| Formula | Symmetry | Case | Method | Remark | Indium-115 isotropic HFC constant [MHz] | ¹¹⁵In anisotropic HF coupling A<sub>aniso</sub> (A∥ = A<sub>iso</sub> + 2A_aniso) [MHz] |
|---|---|---|---|---|---|---|
| bixbyite In<sub>2</sub>O<sub>3</sub> | Ia-3 | sulfur replacing oxygen (S<sub>O</sub>), charge +1, spin 1/2, about C1 symmetry, nucleus: In with 6 O at 2.11 to 2.33 Å, 4.58 Å from the atom with the most spin | DD-PBE0 on HSE06 geometries | this charge is never the stable one; the isotropic part lacks core polarization | -97.6 | 5.81 |